Computed values

crystal & system & method & remark & bulk energy of the parent phase with respect to monoclinic P21/c bulk [meV per cation] \\
\hline
slab model of the orthorhombic Pca21 ZrO2 (111) surface (free-standing, 5 cation layers) & polar axis c, with 4 H2O taken up on each face per 46 Å² cell & LDA on r2SCAN+rVV10 geometries & not checked against measurements & 40.1 \\